Calculated properties

When a neutral Ru antisite on the Ir site in TiRuIrAl [P4mm] (32-atom cell, chemical potentials of the pure elements) is calculated with PBE (remark: doubtful: it includes the strain energy of another functional's geometry), the formation energy is 0.0 eV.